[DFT-r2SCAN] Li2CoGeS4 in Pc: dE_g/dP = -15.0 meV/GPa, theoretical slope of Eg versus the natural logarithm of volume = 0.68 eV, theoretical slope of the minimum direct gap vs. ln(V/V0) = 0.47 eV, d ln μ/d ln V of the magnetic moment μ = 0.06, B = 45.4 GPa